{"formula": "BiMgNi2", "sg": "Fm-3m, cubic", "xc": "DFT-r2SCAN", "total magnetic moment per atom [μ_B/atom]": 0.0}
{"formula": "YPtAs", "sg": "P63/mmc", "case": "(10-14) surface", "xc": "DFT-r2SCAN", "electron work function [eV]": 3.9}
{"formula": "Cu2NiTi", "sg": "I4/mmm, tetragonal", "xc": "DFT-r2SCAN", "majority-minus-minority spin polarisation of the current [%]": 0.00, "lowest Drude plasma frequency in any crystal direction [eV]": 2.23, "highest Drude plasma frequency along any direction [eV]": 4.59, "ρ0λ [10⁻¹⁶ Ω m²]": 12.7, "ρλ along the best axis [10⁻¹⁶ Ω m²]": 9.3, "product of bulk resistivity and mean free path along the least favourable axis [10⁻¹⁶ Ω m²]": 45.6}
{"formula": "As2Se3Tb4", "sg": "Cm, monoclinic", "xc": "r2SCAN+rVV10", "E_f [eV/atom]": -2.0}
{"formula": "CuSi2Zr", "sg": "P4/nmm, tetragonal", "xc": "DFT-r2SCAN", "D_calc [g/cm^3]": 5.66, "energy relative to the most stable decomposition products [meV atom⁻¹]": 23, "cohesive energy per atom [eV/atom]": 5.27, "density of states at the Fermi level [per eV per atom]": 0.36}
{"formula": "CrIr3", "sg": "I4/mmm, tetragonal", "xc": "DFT-r2SCAN", "D_calc [g/cm^3]": 18.86, "energy relative to the most stable decomposition products [meV atom⁻¹]": 55, "cohesive energy per atom [eV/atom]": 6.41, "density of states at the Fermi level [per eV per atom]": 0.65}
{"formula": "BaGe", "sg": "P2_1/c, monoclinic", "xc": "DFT-r2SCAN", "E_f [eV/atom]": -0.7}
{"formula": "β-MgMoO4", "sg": "C2/m, monoclinic", "xc": "r2SCAN+U", "G [GPa]": 34, "elastic modulus [GPa]": 91}